First-principles data

SrHfAs2 in R-3m, (10-14) surface; r2SCAN+rVV10; specific surface energy: 0.74 J/m^2
(10$\bar{1}$0)-oriented 2H-SiC surface; r2SCAN+rVV10; specific surface energy: 2.83 J/m^2; vs experiment: SiC (phase not stated): mean surface energy = 2.8 J/m² (ceramic)
GeSb3O6 in P21, (001) surface; DFT (r2SCAN); specific surface energy: 0.29 J/m^2
(331)-oriented ScHfPd$_{6}$ surface in Fm$\bar{3}$m, cubic; DFT (r2SCAN); specific surface energy: 2.03 J/m^2
(110)-oriented Mg$_{5}$Ag$_{2}$P$_{4}$ surface in I$\bar{4}$2m, tetragonal; DFT (r2SCAN); specific surface energy: 0.78 J/m^2
(010)-oriented V$_{2}$Mo$_{2}$O$_{11}$ surface in P$\bar{1}$, triclinic; r2SCAN+U; specific surface energy: 0.17 J/m^2
(110)-oriented TlHg$_{2}$Cl$_{5}$ surface in P2$_{1}$/m, monoclinic; r2SCAN+rVV10 (remark: perhaps lowered by a distortion); specific surface energy: 0.19 J/m^2
Cu2MgTe2 in Fdd2, (010) surface; DFT (r2SCAN) (remark: perhaps lowered by a distortion); specific surface energy: 0.31 J/m^2
GaRh3S6 in P21, (121) surface; DFT (r2SCAN) (remark: may be polar); specific surface energy: 1.03 J/m^2
(010)-oriented CuAuAs$_{2}$Te$_{2}$ surface in P2$_{1}$/c, monoclinic; r2SCAN+rVV10; specific surface energy: 0.43 J/m^2
(011)-oriented Na$_{2}$InAlSn$_{4}$ surface in P2$_{1}$, monoclinic; DFT (r2SCAN) (remark: may be polar); specific surface energy: 0.58 J/m^2
MnCo3 in Fm-3m, (100) surface; DFT (r2SCAN); specific surface energy: 2.46 J/m^2
(100)-oriented AgO surface in Pm$\bar{3}$n, cubic; DFT (r2SCAN); specific surface energy: 0.69 J/m^2
(0001)-oriented CsKSb surface in R$\bar{3}$m, rhombohedral; DFT (r2SCAN); specific surface energy: 0.19 J/m^2
(310)-oriented Sr$_{4}$Ga$_{10}$Sn$_{13}$ surface in I$\bar{4}$3m, cubic; DFT (PBEsol); specific surface energy: 0.58 J/m^2
(100)-oriented Rb$_{2}$Ba$_{2}$Mg$_{7}$Ga$_{4}$F$_{24}$ surface in Fd$\bar{3}$m, cubic; DFT (r2SCAN); specific surface energy: 0.43 J/m^2
In4Ga3Al in I4/mmm, (310) surface; r2SCAN+rVV10; specific surface energy: 0.50 J/m^2
(120)-oriented SeO$_{2}$ surface in P2$_{1}$2$_{1}$2$_{1}$, orthorhombic; r2SCAN+rVV10; specific surface energy: 0.38 J/m^2
CsLiYTe3 in Cmcm, (130) surface; r2SCAN+rVV10; specific surface energy: 0.27 J/m^2
(10$\bar{1}$0)-oriented BiTa$_{7}$O$_{19}$ surface in P$\bar{6}$c2, hexagonal; DFT (r2SCAN); specific surface energy: 1.13 J/m^2
(0001)-oriented Na$_{5}$C$_{4}$S$_{2}$ surface in P$\bar{3}$m1, trigonal; DFT (r2SCAN); specific surface energy: 0.04 J/m^2
MnSiN2 in Pna21, (100) surface; DFT (r2SCAN); specific surface energy: 1.95 J/m^2
AlGe2AsO8 in Immm, (110) surface; DFT (r2SCAN); specific surface energy: 1.15 J/m^2
(130)-oriented Hf$_{3}$CoRh$_{2}$Bi$_{3}$ surface in Imm2, orthorhombic, NM calculation; DFT (r2SCAN); specific surface energy: 1.56 J/m^2